Ga4InRhY (space group P4/mmm, No. 123), Cu-on-Ga substitution, 1 out of 16 by HSE06 => substitutional energy 0.6 eV
silicon(IV) selenide (space group P21/c, No. 14), Pb-on-Si substitution (site 2 of 2), 1 out of 8 by LDA (remark: doubtful: it includes the strain energy of another functional's geometry) => substitutional energy 1.4 eV
CaAl2O4 (space group P21/m), Sn substituting for Al (site 1 of 2), 1 in 8 by LDA (remark: doubtful: it includes the strain energy of another functional's geometry) => substitutional energy 6.9 eV
MgCd2Hg2Te5 (space group Cm), Ga substituting for Hg (site 1 of 2), 1 in 6 by HSE06 (remark: doubtful) => substitutional energy 0.6 eV